Calculated properties

1. PtCu3 [P63/mmc], (0001) slab, 10.6 Å film: HSE (remark: doubtful) electronic DOS in a window of about ±0.2 eV centered on the Fermi energy 0.332 states/eV per atom
2. V2Ir3Zn [P4/mmm], neutral Zn-on-V antisite, 24-atom cell, from the pure elements: PET-OMAD-S (machine-learned potential) formation energy E_f 0.80 eV
3. V6BC3 [C2/m]: HSE (remark: doubtful: it includes the strain energy of another functional's geometry) ΔH_mix relative to V3C2 (Cmcm) and V3B2 (Cmcm) 47.47 meV per atom
4. HfZr3Pd2 [P4mm], (110) surface, 9.3 Å film: r²SCAN surface energy 1.85 J/m2
5. Y2RhNiAl [Imm2], (1 0 0) slab, 4.1 Å film: r²SCAN (remark: doubtful) electronic DOS in a window of about ±0.2 eV centered on the Fermi energy 0.717 states/eV per atom
6. Hf5CrN6 [P2/m], neutral V_Hf defect (site 1 of 3), 24-atom cell, from the pure elements: r²SCAN formation energy E_f 1.76 eV
7. NiSi2 [Fm-3m], (311) surface, 14.6 Å film: r2SCAN+rVV10 surface energy 1.62 J/m2
8. Ta2BP [P63/mmc]: r2SCAN+SOC (remark: doubtful: it includes the strain energy of another functional's geometry) ΔH_f -0.93 eV/atom